First-principles data

triclinic SrAu2SiSSe3 (space group P1, no. 1) was studied in r2SCAN+SOC, where its formation enthalpy equals -0.83 eV/atom.

hexagonal Y3Sc3RhSi2 (space group P-62m, no. 189) was studied in PET-MAD-S 1.6 (machine-learned potential), where its average volume per atom equals 22.5 Å³/atom.

Within r2SCAN+rVV10, LaPdMnGe2 (space group I-4m2) (+2% biaxial strain in the (110) plane, other dimensions held) is found to have a magnetic moment of 0.84 Bohr magnetons per atom.

Within r²SCAN, K3CdH5 (space group I4/mcm) is found to have an average volume per atom of 18.7 Å³/atom.

Within PET-OMat-S (machine-learned potential), tetragonal Co2PtNiSi2 (space group P-4m2, no. 115) is found to have an average volume per atom of 13.2 Å³/atom.

Within r2SCAN+D3(BJ), trigonal TiSn2S3Se3 (space group P3m1, no. 156) is found to have a ρ_calc of 4.887 g/cc, an average nearest-neighbor distance ⟨dNN⟩ of 2.571 Å, a unit-cell edge length a of 3.664 Å, a unit-cell parameter c of 18.07 Å and a ⟨d⟩ from the Ti site to its 6 NNs of 2.528 Å.

tetragonal Ti4IrRh (space group P4/mmm, no. 123) was studied in LDA, where its average volume per atom equals 14.5 Å³/atom.

rhombohedral LuInTe2 (space group R3m, no. 160) was studied in N12 (remark: without LO-TO splitting), where its highest optical phonon frequency at Γ equals 140 cm⁻¹.

trigonal CsNaMoCl6 (space group P312, no. 149) (+2.4% equibiaxial strain in (0001)) was studied in HSE, where its calculated bandgap energy equals 1.54 eV.

PbBiO2F (space group P21/m) (-0.75% uniaxial strain along [001]) was studied in EV93, where its calculated bandgap energy equals 2.72 eV.

Within WC, rhombohedral KNa2Au3BiSb (space group R3m, no. 160) (remark: without LO-TO splitting) is found to have a highest optical phonon frequency at Γ of 196 cm⁻¹.

Within r2SCAN+rVV10, trigonal MnV3Se8 (space group P-3m1, no. 164) is found to have a near-Fermi-level density of states (DOS, window half-width ≈ 0.4 eV) of 0.444 states/eV per atom, a spin polarisation near the Fermi level of 73.05 %, a frequency of the highest optical mode at Γ in the computed cell of 294.1 cm⁻¹ and a maximum local spin moment of 3.369 μ_B.

Within vdW-DF2, Cu5Ge (space group Cmmm) is found to have a calculated bandgap energy of 0.00 eV.

tetragonal CaLa2Ga3 (space group P4/mmm, no. 123) (uniaxially strained by +1.2% along [001]) was studied in HSE, where its near-Fermi-level density of states (DOS, window half-width ≈ 0.2 eV) equals 0.579 states/eV per atom.

Within HSE, MoSi2-type Au2Al (space group I4/mmm) (+1% biaxial strain in the (001) plane) is found to have a near-Fermi-level density of states (DOS, window half-width ≈ 0.2 eV) of 0.216 states/eV per atom, a ⟨vF⟩ of 12.87 10⁵ m/s, a strain energy Es of 1.824 meV atom⁻¹ and an average in-plane stress (tensile positive) of 1.641 GPa.

orthorhombic CaPbTe2 (space group Cmmm, no. 65) was studied in HSE, where its ρ_calc equals 6.196 g/cc, its average nearest-neighbor distance ⟨dNN⟩ equals 3.227 Å and its average distance from Pb to its 6 nearest neighbors equals 3.229 Å.